Simulation summary

* Pca2₁ ZrO2 with 3.12% Zn on cation sites, compensated by vacancies on 1.56% of O sites, epitaxial constraint: polar phase (001), biaxial strain -2%, orientation of lowest energy for this phase, 1 SQS, Zr31ZnO63: r2SCAN+rVV10 cell volume divided by the number of cation sites 33.79 Å3, mean in-plane stress (tensile positive) -1.3 GPa
* Mg-W co-doped wurtzite GaN with 25% Mg and 8.33% W on the cation sites, fully relaxed, one Ga32Mg12W4N48 SQS, uniform switching through the layered hexagonal (P6_3/mmc) structure: r2SCAN+rVV10 transition-state cell volume normalised by the number of cation sites 22.83 Å3, lattice parameter ratio c/a of the transition-state structure 1.340, calculated band gap (at the transition state) 0.3 eV
* tetragonal (P42/nmc) Hf0.75Zr0.25O2 with Y on 12.5% of the cation sites and compensating vacancies on 3.12% of the O sites, stress-free, one quasi-random Hf21Zr7Y4O62 cell: r2SCAN+rVV10 cell volume divided by the number of cation sites 33.38 Å3
* Pca2₁ Hf0.5Zr0.5O2 with 3.12% Ba on cation sites, compensated by vacancies on 1.56% of O sites, (001) film, -3% biaxial strain, Zr16Hf15BaO63 SQS cell, homogeneous polarization switching with polar and spacer layers interchanged: r2SCAN+rVV10 transition-state cell volume normalised by the number of cation sites 32.52 Å3, calculated band gap (at the transition state) 4.2 eV
* antipolar Pbca-HfO2 with 6.25% of the host cations replaced by europium and 1.56% of the oxygen sites left vacant to compensate, fully relaxed, single Hf30Eu2O63 SQS: r2SCAN+rVV10 cell volume divided by the number of cation sites 33.45 Å3
* t-phase Hf0.5Zr0.5O2 (space group P42/nmc) with 3.12 cation% Sr and 6.25 cation% Ta, fully relaxed, single Zr15Hf14Ta2SrO64 SQS: r2SCAN+rVV10 (remark: the tetragonal cell is distorted, and is tetragonal only on average) cell volume divided by the number of cation sites 33.61 Å3
* Cd-doped wurtzite ZnO with Cd on 8.33% of cation sites, (0001) thin film, in-plane biaxial strain -3%, one Zn44Cd4O48 quasirandom supercell, homogeneous ferroelectric switching along the path through the planar h-BN-like configuration: r2SCAN+rVV10 transition-state cell volume normalised by the number of cation sites 23.76 Å3, lattice parameter ratio c/a of the transition-state structure 1.741, calculated band gap (at the transition state) 1.0 eV
* Pca2₁ HfO2 with 12.5% Al on cation sites, compensated by vacancies on 3.12% of O sites, epitaxial constraint: polar phase (001), biaxial strain 0%, orientation of lowest energy for this phase, 1 SQS, Hf28Al4O62: r2SCAN+rVV10 cell volume divided by the number of cation sites 32.79 Å3, mean in-plane stress (tensile positive) 0.1 GPa
* Pca2₁ HfO2 with 6.25% In on cation sites, compensated by vacancies on 1.56% of O sites, uniform switching through the tetragonal structure, (001) film, ε_biax = 0%, one quasirandom Hf30In2O63 cell: r2SCAN+rVV10 transition-state cell volume normalised by the number of cation sites 33.29 Å3, calculated band gap (at the transition state) 4.1 eV
* Na-B co-doped wurtzite ZnO with 4.17% Na and 4.17% B on the cation sites, fully relaxed, one Zn44Na2B2O48 SQS, uniform switching through the layered hexagonal (P6_3/mmc) structure: r2SCAN+rVV10 transition-state cell volume normalised by the number of cation sites 22.35 Å3, lattice parameter ratio c/a of the transition-state structure 1.349, calculated band gap (at the transition state) 1.4 eV